DFT results

* C₆H₁₀F₆N₂Si (P2/c), under 4 GPa: HSE06+D3 longest C bond length in the first coordination shell 1.442 angstrom, relative volume variation -13.34 %